DFT results

HISS predicts that Ca6ZrSe8 (space group Fm-3m, #225) (under biaxial strain of +2.4% in the (111) plane, other dimensions fixed) has a calculated band gap of 2.96 eV.

HISS+SOC predicts that SiSbSe3 (space group R-3, #148) has a calculated smallest direct gap of 0.890 eV.

SevenNet-l3i5 (machine-learned potential) predicts that CuSnAsSb (space group R3m, #160) has a bulk modulus of 52 GPa.

DFT-PBEsol predicts that YSc2InN (space group P4/mmm, #123) has a volume of 18.7 Å³/atom.

vdW-DF-cx predicts that SrSnO3 (space group Imma, #74) (shear strain of +2.25% between the [010] and [100] directions) has an energy relative to the unstrained cell of 0.800 meV/atom and a shear stress of 0.872 GPa.

DFT-HSE06 predicts that MnCo5Pd2 (space group I4/mmm, #139) has a density of states within about 0.2 eV of the Fermi level of 0.260 states/eV per atom, a spin polarisation near the Fermi level of -26.80 % and a largest spin moment on one atom of 4.106 μB.

r2SCAN+D3(BJ) gives Sr2Ag (space group Pnnm, #58) a calculated band gap of 0.00 eV.

AM05 gives Sr2PdPtGe6 (space group Amm2, #38) a density of states within about 0.4 eV of the Fermi level of 0.324 states/eV per atom.

PET-OMAD-S (machine-learned potential) gives SrCa2As2 (space group P-3m1, #164) a bulk modulus of 38 GPa.

DFT-PBEsol gives AgAlSnSe4 (space group I-4, #82) (remark: doubtful) a mean electronic relative permittivity of 8.878, a mean lattice thermal conductivity at 300 K of 2.127 W/(m K), a lattice thermal conductivity across the c axis at 300 K of 1.986 W/(m K), a lattice thermal conductivity along the c axis at 300 K of 2.410 W/(m K), a mean lattice thermal conductivity at 300 K with a single isotope of each element of 2.146 W/(m K) and a long-wavelength refractive index (mean over directions) of 2.980.

DFT-PBEsol predicts that V6RuPd (space group Pm-3, #200) has a bulk modulus of 230 GPa.

DFT-HSE06 predicts that hcp In (remark: doubtful) has a mean Fermi velocity of 16.00 10⁵ m/s.

DFT-r2SCAN predicts that Sr2Lu2Cu2Se3S3 (space group Cm, #8) (uniaxially strained by -1.5% along [010]) has an energy relative to the unstrained cell of 1.930 meV/atom and a uniaxial stress, positive in tension of -1.845 GPa.

DFT-r2SCAN gives Ga6AlN7 (space group I-4m2, #119) a hole mass (harmonic mean over directions) of 0.487 m_e.

DFT-r2SCAN gives AgCdAsS4 (space group I-4) (remark: without LO-TO splitting) a top optical phonon of 387 cm-1.

PET-OMat-S (machine-learned potential) gives Au2CuIn (space group I4/mmm, #139) a lowest optical phonon at the zone centre (negative if imaginary) of 55.75 cm⁻¹.

SCAN+rVV10 gives Cs2MgI2Cl2 (space group I4/mmm, #139) a volume of 36.1 Å³/atom.

DFT-r2SCAN predicts that Mg2Zn2STe2Se (space group Pm, #6) has a density of 4.231 g/cm³, a mean distance to the nearest neighbour of 2.501 Å, a lattice constant a of 7.343 Å, a lattice constant b of 4.223 Å, a lattice constant c of 7.353 Å and a β of the conventional cell of 110.1 °.

DFT-PBEsol predicts that MgHfIrRh (space group F-43m, #216) has a volume of 15.7 Å³/atom.

MS-PBEl gives RuCo2GeSi2 (space group P4mm, #99) a net moment of 0.30 μB/atom.

BEEF-vdW predicts that MgHfRuPt (space group F-43m, #216) has a volume of 16.6 Å³/atom.

DFT-r2SCAN gives Mg3ZnSe4 (space group I-42m) (remark: without LO-TO splitting) a top optical phonon of 309 cm-1.

GFN1-xTB (tight binding) predicts that Ge2Si (space group I41/amd, #141) (+1% equibiaxial strain in (110)) has a calculated smallest direct gap of 0.317 eV.

DFT-HSE06 predicts that Ba2InAsO6 (space group Fm-3m) has a calculated smallest direct gap of 1.774 eV.